According to GGA-PBEsol, AlBaGa2Mg4 (P4/mmm, #123) has an average DOS within approximately ±0.2 eV of the Fermi level of 0.466 states/eV per atom, a Voigt–Reuss–Hill shear modulus of 27.43 GPa, an isotropic Young's modulus in the Voigt–Reuss–Hill (VRH) scheme of 67.40 GPa, an elastic tensor component C11 of 75.44 GPa, an elastic tensor component C12 of 22.15 GPa and an elastic tensor component C13 of 25.52 GPa.
At the GGA-PBEsol level, Al2As3Ga (I-4m2, #119) (at 3 GPa) shows an average volume per atom of 22.1 Å³/atom.
At the r²SCAN level, AgBeCuGeTe4 (I-4, #82) shows a mass density of 5.812 g/cm3, a mean nearest-neighbour (NN) spacing of 2.553 Å, a cell length a of 5.947 Å, a c of 12.33 Å and an average distance from the Te site to its 4 nearest neighbors of 2.611 Å.
According to r²SCAN, PdV5 (Cmmm, #65) has an average DOS within approximately ±0.2 eV of the Fermi level of 0.857 states/eV per atom, a direction-averaged Drude plasma frequency of 4.387 eV and a bulk resistivity × MFP, directional mean of 9.567 10⁻¹⁶ Ω m².
According to HSE, ordered BaMgSe0.5S1.5 (Pmm2, #25) (ε = +2% along [001], all other strain components zero) has a calculated direct gap E_g,dir of 3.062 eV.
At the PET-OMAD-S (machine-learned potential) level, TaZn2 (I4/mmm, #139) shows a frequency of the lowest Γ-point optical mode (negative values denote imaginary frequencies) of 133.6 cm^-1.
At the optB86b-vdW level, ZrCu2Ga (P4/mmm) shows an average volume per atom of 15.5 Å³/atom.
At the r²SCAN level, C2Nb3P2Zr (P3m1, #156) (at the lattice parameters of TiNb3C2P2) shows an average DOS within approximately ±0.2 eV of the Fermi level of 0.230 states/eV per atom.
At the GGA-PBEsol level, C6Hf3NbTa2 (P-3m1, #164) shows a bulk modulus B of 293 GPa.
At the rSCAN level, MoP (P-6m2, #187) shows an average DOS within approximately ±0.2 eV of the Fermi level of 0.383 states/eV per atom and a mean Fermi speed of 6.316 10⁵ m/s.
According to PET-OMAD-S (machine-learned potential), YPd2Ag4 (I4/mmm) has a Voigt–Reuss–Hill shear modulus of 30.74 GPa, an isotropic Young's modulus in the Voigt–Reuss–Hill (VRH) scheme of 84.97 GPa, an elastic tensor component C11 of 150.9 GPa, an elastic tensor component C12 of 129.4 GPa, an elastic tensor component C13 of 79.72 GPa and an elastic tensor component C33 of 202.6 GPa.
At the r²SCAN level, AlCu2Ni2 (I4/mmm, #139) (biaxial ε_∥ = -2%, (001) plane) shows a cell length a of 2.740 Å, a c of 15.04 Å, a mass density of 7.982 g/cm3, a mean nearest-neighbour (NN) spacing of 2.441 Å, a shortest Al nearest-neighbour distance of 2.432 Å and a distance from Al to its farthest first-shell neighbor of 2.432 Å.
At the GGA-PBEsol level, TiTa2Ru5Al2 (P4/mmm) shows a bulk modulus B of 239 GPa.
At the r²SCAN level, ordered In0.8Ga0.2P (I-4, #82) (uniaxial [100] strain of -1.5%) (remark: without LO-TO splitting) shows a highest phonon wavenumber at q = 0 (without LO–TO splitting) of 357 cm^-1.
According to rVV10, F6NO2Pt (Cmmm, #65) has an average volume per atom of 12.9 Å³/atom.
According to r²SCAN, rock-salt NZr (Fm-3m, #225) (shear strain of +6.75% between the [001] and [110] directions) (remark: without LO-TO splitting) has a highest phonon wavenumber at q = 0 (without LO–TO splitting) of 492 cm^-1.
According to DFT-LDA, InLaSnZn (Pmmm, #47) has an average volume per atom of 23.8 Å³/atom.
According to GGA-PBEsol, F6IrZn (R-3, #148) (remark: without LO-TO splitting) has a highest phonon wavenumber at q = 0 (without LO–TO splitting) of 625 cm^-1.
According to r2SCAN+D3(BJ), CsRb2MgBr5 (Immm) has a frequency of the lowest Γ-point optical mode (negative values denote imaginary frequencies) of 40.60 cm^-1, an average ε_∞ of 2.693 and a mean long-wavelength refractive index of 1.641.
At the TPSSh level, KS2Tl (P-6m2, #187) (at the lattice parameters of RbTlS2) shows a calculated E_g of 2.03 eV.
At the HSE level, 3R-AlCuO2 shows a calculated E_g of 3.49 eV.
According to r2SCAN+D3(BJ), ordered BiClI1.5Br0.5 (P1, #1) has a frequency of the lowest Γ-point optical mode (negative values denote imaginary frequencies) of 31.98 cm^-1.
According to MS2, Ba6S2Se3Te (C2/m, #12) (remark: doubtful) has a harmonic average of the effective mass of holes over crystal directions of 0.580 m₀.
At the MACE-MPA-0 (machine-learned potential) level, Ba2CsO5Ta (Immm, #71) (remark: without LO-TO splitting) shows a highest phonon wavenumber at q = 0 (without LO–TO splitting) of 624 cm^-1.
At the r2SCAN+D3(BJ) level, Hf2Lu2O5Se2 (I4/mmm, #139) (at the lattice parameters of La2Hf2O5Se2) (remark: without LO-TO splitting) shows a highest phonon wavenumber at q = 0 (without LO–TO splitting) of 796 cm^-1.
At the GGA-PBEsol level, K3MgCuBiO6 (C2) shows a largest local magnetic moment (spin contribution) of 0.580 μB.
At the r²SCAN level, Li7O6Ta (R3, #146) (+2.4% biaxial (0001) strain at constant perpendicular cell length) shows an E_strain of 7.224 meV/atom and an avg. in-plane stress (+ = tension) of 4.970 GPa.
According to r²SCAN, Ta5Rh (C2/m) has a cell length a of 10.27 Å, a cell length b of 3.299 Å, a c of 6.436 Å, a mass density of 16.22 g/cm3, a mean nearest-neighbour (NN) spacing of 2.797 Å and a lattice parameter β (conventional cell) of 108.9 °.
At the HSE level, GaLa3Zn2 (P4/mmm, #123) shows an average DOS within approximately ±0.4 eV of the Fermi level of 0.774 states/eV per atom.
At the PBEsol+DMFT level, Sc4TiVNi6 (C2/m) (on the lattice of Sc4TiVPd6) shows a largest paramagnetic-state d-shell local moment at long times of 0.710 μB, a max. instantaneous d moment of 2.071 μB and a m*/m_band of 1.336.
At the GGA-PBEsol level, CrVW (I4mm, #107) shows an elastic tensor component C13 of 169.9 GPa, an elastic tensor component C33 of 463.2 GPa, an elastic tensor component C44 of 90.89 GPa, a polycrystalline Poisson's ratio ν (Hill average) of 0.316, a polycrystalline P-wave velocity of 5.891 km/s and a v_t (polycrystal) of 3.054 km/s.
According to rVV10, ordered GeS0.5Se0.5Te (P3m1, #156) has a frequency of the lowest Γ-point optical mode (negative values denote imaginary frequencies) of 17.91 cm^-1.